First-principles data

Task: estimate the MS0 result for EuGe2-type BaSi2.
Answer: N(E) within ~0.2 eV of E_F 0.199 states/eV per atom and ⟨v_F⟩ 5.547 10⁵ m/s

Task: estimate the PET-MAD-S 1.6 (machine-learned potential) result for AlBNP (space group Pmm2) (-2.4% uniaxial strain parallel to [001]) (remark: doubtful: it relaxed to a cell whose proportions differ from the given one's by over 8%).
Answer: E(ε) − E(0) 4.014 meV per atom and σ (uniaxial, tension positive) -4.841 GPa

Task: estimate the GFN1-xTB (tight binding) result for B4P3Sb (space group Amm2).
Answer: lowest optical-branch frequency at the BZ center (negative for an imaginary mode) 108.2 1/cm

Task: estimate the PET-OMAD-S (machine-learned potential) result for AlHfIr2 (space group Fm-3m).
Answer: volume per atom 15.4 Å³/atom

Task: estimate the DD-RSH-CAM result for BeZnGe2As4 (space group I-4) (+4.5% shear deformation between [100] and [001]).
Answer: computed electronic band gap 0.99 eV

Task: estimate the HSE06 result for MnP-type NiSi (+2% uniaxial strain parallel to [100]).
Answer: N(E) within ~0.2 eV of E_F 0.240 states/eV per atom, E(ε) − E(0) 1.472 meV per atom and σ (uniaxial, tension positive) 1.531 GPa

Q: What does vdW-DF3-opt2 give for Ta2Si (space group I4/mcm)?
A: The volume per atom is 16.0 Å³/atom.

Task: estimate the r²SCAN result for KReCl6 (space group R-3).
Answer: lowest optical-branch frequency at the BZ center (negative for an imaginary mode) 43.75 1/cm

Task: estimate the LDA result for PbGe3 (space group C2/m) (remark: doubtful: it includes the strain energy of another functional's geometry).
Answer: heat of formation 0.18 eV/atom

Task: estimate the HSE06 result for In2S2Te (space group I41md).
Answer: computed E_g^dir 2.554 eV and hole effective mass m_h* harmonically averaged over directions 2.167 m_e

Q: What does PET-MAD-S 1.6+D3(BJ) (machine-learned potential) give for SrIn2S2Se2 (space group Cccm)?
A: The volume per atom is 27.2 Å³/atom.

Task: estimate the MACE-MPA-0 (machine-learned potential) result for CsAgSn2O3 (space group C2).
Answer: heat of formation -1.13 eV/atom

Task: estimate the HSE06 result for YHfIr2Al (space group I-4m2).
Answer: lowest optical-branch frequency at the BZ center (negative for an imaginary mode) 90.74 1/cm

Q: What does LDA (VWN) give for Cu3AsS4 (space group P-43m)?
A: The N(E) within ~0.2 eV of E_F is 0.318 states/eV per atom.

Q: What does HSE06 give for ZnHg3SeTe3 (space group R3m)?
A: The computed E_g^dir is 0.454 eV.

Task: estimate the PBEsol result for Be3Zn2S3Se2 (space group R3m) (remark: without LO-TO splitting).
Answer: highest-frequency Γ mode without LO–TO splitting 602 1/cm